Within DFT (PBEsol), Ba-doped SrTiO₃ perovskite (1 Ba replacing Sr per 4 f.u.) ((110) film clamped to the lattice of SrRuO3, space group Pm, pseudocubic axes a ≤ b) (remark: the same calculation in PBEsol on the r2SCAN+rVV10 structure missed its lab check; functionals give different space groups; for one orientation of the dopants) is found to have an optical permittivity along a of 6.10, an optical permittivity along b of 6.10 and an optical permittivity along c of 6.26. Within DFT-LDA, perovskite SrTiO₃ with 1 substitutional Ti_Sr and 1 V_Sr in 4 formula units (stress-free P1 cell, most stable ordering found, pseudocubic frame with a ≤ b ≤ c) (remark: the same calculation in PBEsol on the r2SCAN+rVV10 structure missed its lab check) is found to have an optical permittivity along a of 5.70, an optical permittivity along b of 5.59 and an optical permittivity along c of 5.23. Within DFT-LDA, Pb-doped rutile TiO₂ with 1 Pb replacing Ti and 1 O vacancy per 8 formula units (lowest in energy of the arrangements tried, relaxed to σ_ij = 0, Cm space group, indexed on the ideal rutile cell with a ≤ b) (remark: the same calculation in PBEsol on the r2SCAN+rVV10 structure missed its lab check; the rutile cell is partly reconstructed) is found to have an optical permittivity along a of 6.82, an optical permittivity along b of 6.82 and an optical permittivity along c of 7.47. Within DFT (PBEsol), perovskite BaTiO3 with 2 Al for Ti and 1 O vacancy in 8 formula units (lowest arrangement found, stress-free, space group P4mm, pseudocubic axes a ≤ b ≤ c) (remark: the same calculation in PBEsol on the r2SCAN+rVV10 structure missed its lab check) is found to have an optical permittivity along a of 5.75, an optical permittivity along b of 5.75 and an optical permittivity along c of 5.30. perovskite SrTiO3 with 1 Al for Ti and 1 F for O in 8 formula units (lowest arrangement found, stress-free, space group P1, pseudocubic axes a ≤ b ≤ c) was studied in PBEsol on r²SCAN+rVV10 geometries (remark: this method missed its lab check; its symmetry isn't settled), where its optical permittivity along a equals 5.82, its optical permittivity along b equals 5.82 and its optical permittivity along c equals 5.63. Ca-doped BaTiO₃ perovskite (7 Ca replacing Ba per 8 f.u.) (single SQS, zero stress, space group Pm, pseudocubic axes a ≤ b ≤ c) was studied in DFT (PBEsol) (remark: the same calculation in PBEsol on the r2SCAN+rVV10 structure missed its lab check), where its optical permittivity along a equals 6.01, its optical permittivity along b equals 5.66 and its optical permittivity along c equals 5.73. Within DFT (PBEsol), perovskite CaTiO3 ((110) film at 0% biaxial strain, space group P-1, pseudocubic axes a ≤ b) (remark: the same calculation in PBEsol on the r2SCAN+rVV10 structure missed its lab check) is found to have an optical permittivity along a of 6.28, an optical permittivity along b of 6.28 and an optical permittivity along c of 6.28. Within PBEsol on r²SCAN+rVV10 geometries, Ba-doped SrTiO₃ perovskite (1 Ba replacing Sr per 4 f.u.) ((111) film at -2% biaxial strain, space group Pm, pseudocubic axes a ≤ b ≤ c) (remark: this method missed its lab check; for one orientation of the dopants) is found to have an optical permittivity along a of 6.34, an optical permittivity along b of 6.35 and an optical permittivity along c of 6.35. Al-doped rutile TiO₂ with 2 Al replacing Ti and 1 O vacancy per 16 formula units (lowest arrangement found, (001) film clamped to the lattice of RuO2, space group Fmm2, the ideal rutile cell's axes a ≤ b) was studied in PBEsol on r²SCAN+rVV10 geometries (remark: this method missed its lab check; the rutile cell can't hold a distortion that may lower it), where its optical permittivity along a equals 6.40, its optical permittivity along b equals 6.40 and its optical permittivity along c equals 7.66. TiO₂:Al,H (rutile, 1 Al_Ti + 1 H_i in 8 f.u.) (most stable configuration found, (110)-oriented film coherently strained on SnO₂, P1 symmetry, ideal rutile axes with a ≤ b) was studied in DFT-LDA (remark: the same calculation in PBEsol on the r2SCAN+rVV10 structure missed its lab check), where its optical permittivity along a equals 6.22, its optical permittivity along b equals 6.04 and its optical permittivity along c equals 6.46. a (100)-oriented TiO₂/SnO₂ superlattice in the rutile structure (2 cation layers alternating with 2, unstressed Pc phase, parent rutile axes) was studied in PBEsol on r²SCAN+rVV10 geometries (remark: this method missed its lab check), where its optical permittivity along a equals 5.35, its optical permittivity along b equals 5.57 and its optical permittivity along c equals 6.17. Within PBEsol on r²SCAN+rVV10 geometries, Ba-doped SrTiO₃ perovskite (3 Ba replacing Sr per 4 f.u.) (lowest arrangement found, (110) film at +2% biaxial strain, space group Pm, pseudocubic axes a ≤ b) (remark: this method missed its lab check; for one orientation of the dopants) is found to have an optical permittivity along a of 5.79, an optical permittivity along b of 5.79 and an optical permittivity along c of 5.57. rutile TiO2 with 2 Al for Ti and 1 O vacancy in 8 formula units (lowest arrangement found, (001) film clamped to the lattice of RuO2, space group Cm, the ideal rutile cell's axes a ≤ b) was studied in DFT (PBEsol) (remark: the same calculation in PBEsol on the r2SCAN+rVV10 structure missed its lab check), where its optical permittivity along a equals 5.65, its optical permittivity along b equals 5.65 and its optical permittivity along c equals 6.50. Within DFT (PBEsol), perovskite SrTiO₃ with 2 Er substituting for Ti and 1 O vacancy per 4 formula units (cell relaxed to zero stress, most favorable configuration found, in space group Pm, pseudocubic coordinate system with a ≤ b ≤ c) (remark: the same calculation in PBEsol on the r2SCAN+rVV10 structure missed its lab check) is found to have an optical permittivity along a of 4.50, an optical permittivity along b of 4.60 and an optical permittivity along c of 4.17. Within PBEsol on r²SCAN+rVV10 geometries, perovskite BaTiO3 with 2 Sn for Ti in 8 formula units (one quasi-random cell, stress-free, space group Cm, pseudocubic axes a ≤ b ≤ c) (remark: this method missed its lab check) is found to have an optical permittivity along a of 5.52, an optical permittivity along b of 5.52 and an optical permittivity along c of 5.32. Within PBEsol on r²SCAN+rVV10 geometries, rutile TiO₂ with 2 Ti replaced by Sr and 2 oxygen vacancies in a supercell of 8 formula units (stress-free P1 cell, most stable atomic arrangement found, axes from the ideal rutile unit cell (a ≤ b)) (remark: this method missed its lab check; the rutile cell is probably only metastable; the rutile cell is partly reconstructed; functionals give different forms of the rutile cell) is found to have an optical permittivity along a of 4.59, an optical permittivity along b of 4.93 and an optical permittivity along c of 5.06. Within PBEsol on r²SCAN+rVV10 geometries, anatase-type TiO₂ with Ti-site co-doping by 1 Al and 1 Sb per 8 formula units (lowest-energy configuration found, relaxed to zero stress, space group P4̄2m, parent anatase axes with a ≤ b) (remark: this method missed its lab check) is found to have an optical permittivity along a of 5.98, an optical permittivity along b of 5.98 and an optical permittivity along c of 5.58. Within DFT-LDA, perovskite BaTiO3 with 1 Ti for Ba and 1 Ba vacancy in 8 formula units (lowest arrangement found, stress-free, space group Pm, pseudocubic axes a ≤ b ≤ c) (remark: the same calculation in PBEsol on the r2SCAN+rVV10 structure missed its lab check) is found to have an optical permittivity along a of 5.96, an optical permittivity along b of 5.99 and an optical permittivity along c of 5.22. r-TiO₂ (rutile phase) ((100) film at +1% biaxial strain, space group Pnnm, the ideal rutile cell's axes) was studied in DFT-LDA (remark: the same calculation in PBEsol on the r2SCAN+rVV10 structure missed its lab check), where its optical permittivity along a equals 7.43, its optical permittivity along b equals 7.60 and its optical permittivity along c equals 8.92. Within DFT (PBEsol), r-TiO₂ (rutile phase) (coherent (001) epitaxy on IrO₂, film space group P42/mnm, axes as in ideal rutile, chosen so that a ≤ b) (remark: the same calculation in PBEsol on the r2SCAN+rVV10 structure missed its lab check) is found to have an optical permittivity along a of 7.62, an optical permittivity along b of 7.62 and an optical permittivity along c of 8.67. perovskite CaTiO₃ with 3 Ca replaced by Y and 3 Ti by Al in a supercell of 8 formula units (P1, one SQS, σ_ij = 0, pseudocubic frame with a ≤ b ≤ c) was studied in PBEsol on r²SCAN+rVV10 geometries (remark: this method missed its lab check), where its optical permittivity along a equals 5.32, its optical permittivity along b equals 5.39 and its optical permittivity along c equals 5.27. Within DFT-LDA, the Ruddlesden-Popper phase Sr₅Ti₄O₁₃ ((001)-oriented film under +0.5% biaxial strain, space group C2/c, axes of the ideal Ruddlesden-Popper cell with a ≤ b) (remark: the same calculation in PBEsol on the r2SCAN+rVV10 structure missed its lab check) is found to have an optical permittivity along a of 5.87, an optical permittivity along b of 5.87 and an optical permittivity along c of 5.70. TiO₂:Zn,H (rutile, 1 Zn_Ti + 2 H_i in 8 f.u.) (lowest in energy of the arrangements tried, relaxed to σ_ij = 0, Cm space group, indexed on the ideal rutile cell with a ≤ b) was studied in DFT (PBEsol) (remark: the same calculation in PBEsol on the r2SCAN+rVV10 structure missed its lab check), where its optical permittivity along a equals 6.27, its optical permittivity along b equals 6.31 and its optical permittivity along c equals 7.32. rutile TiO2 with 1 Si for Ti in 8 formula units ((110) film clamped to the lattice of MoO2, space group Cm, the ideal rutile cell's axes a ≤ b) was studied in DFT (PBEsol) (remark: the same calculation in PBEsol on the r2SCAN+rVV10 structure missed its lab check; for one orientation of the dopants), where its optical permittivity along a equals 5.98, its optical permittivity along b equals 5.98 and its optical permittivity along c equals 7.65. Within PBEsol on r²SCAN+rVV10 geometries, perovskite SrTiO3 with 1 Zn for Sr in 8 formula units (stress-free, space group Amm2, pseudocubic axes a ≤ b ≤ c) (remark: this method missed its lab check) is found to have an optical permittivity along a of 6.19, an optical permittivity along b of 5.76 and an optical permittivity along c of 5.76. anatase-type TiO₂ with Ti-site co-doping by 1 Mg and 2 Ta per 8 formula units (most stable configuration found, fully relaxed cell, Cm symmetry, parent anatase axes a ≤ b) was studied in DFT (PBEsol) (remark: the same calculation in PBEsol on the r2SCAN+rVV10 structure missed its lab check), where its optical permittivity along a equals 5.98, its optical permittivity along b equals 5.94 and its optical permittivity along c equals 5.41. a rutile TiO₂ supercell of 12 formula units with 3 Ti replaced by Sc and another 1 Sc added interstitially (stress-free P1 cell, most stable atomic arrangement found, axes from the ideal rutile unit cell (a ≤ b)) was studied in DFT-LDA (remark: the same calculation in PBEsol on the r2SCAN+rVV10 structure missed its lab check; the rutile cell can't hold a distortion that may lower it), where its optical permittivity along a equals 5.85, its optical permittivity along b equals 6.21 and its optical permittivity along c equals 6.73. Y-doped rutile TiO₂ with 2 Y replacing Ti and 1 O vacancy per 8 formula units (most stable configuration found, (110)-oriented film coherently strained on IrO₂, P1 symmetry, ideal rutile axes with a ≤ b) was studied in DFT-LDA (remark: the same calculation in PBEsol on the r2SCAN+rVV10 structure missed its lab check; the rutile cell is partly reconstructed; for one orientation of the dopants), where its optical permittivity along a equals 5.50, its optical permittivity along b equals 5.95 and its optical permittivity along c equals 6.20. perovskite CaTiO₃ with 4 Ca replaced by La and 4 Ti by Al in a supercell of 8 formula units (P1, one SQS, σ_ij = 0, pseudocubic frame with a ≤ b ≤ c) was studied in DFT (PBEsol) (remark: the same calculation in PBEsol on the r2SCAN+rVV10 structure missed its lab check), where its optical permittivity along a equals 5.26, its optical permittivity along b equals 5.25 and its optical permittivity along c equals 5.31. Within DFT-LDA, Y-doped rutile TiO₂ with 2 Y replacing Ti and 1 O vacancy per 8 formula units (Imm2 configuration, lowest in energy of those found, (001) film with biaxial strain η = +2%, axes in the ideal rutile setting, b ≥ a) (remark: the same calculation in PBEsol on the r2SCAN+rVV10 structure missed its lab check) is found to have an optical permittivity along a of 5.36, an optical permittivity along b of 5.36 and an optical permittivity along c of 5.98. Within DFT-LDA, anatase TiO2 with 1 Ge for Ti in 16 formula units (stress-free, space group P-4m2, the ideal anatase cell's axes a ≤ b) (remark: the same calculation in PBEsol on the r2SCAN+rVV10 structure missed its lab check) is found to have an optical permittivity along a of 6.67, an optical permittivity along b of 6.67 and an optical permittivity along c of 6.16. anatase TiO₂:In (2 In replacing Ti, 1 O vacancy, 8-formula-unit cell) (minimum-energy configuration among those examined, symmetry P1, at zero applied stress, ideal anatase axes ordered a ≤ b) was studied in DFT (PBEsol) (remark: the same calculation in PBEsol on the r2SCAN+rVV10 structure missed its lab check; the anatase cell is probably only metastable; the anatase cell is partly reconstructed), where its optical permittivity along a equals 5.30, its optical permittivity along b equals 5.21 and its optical permittivity along c equals 5.39.